Calculated properties

HSE run on monoclinic Ca1 Mo1 O6 Se1 [#4] finished: calculated energy gap = 4.91 eV
r2SCAN+rVV10 run on hexagonal Cl6 Cs1 K1 V2 [#194] finished: atomic volume = 24.9 Å3/atom
HSE run on orthorhombic Au1 Cs1 O1 [#63] finished: calculated energy gap = 2.62 eV
r2SCAN+D4 run on monoclinic F2 I2 Si1 [#11] finished: crystallographic density D_x = 3.14 g/cm3, energy relative to competing phases = 58 meV/atom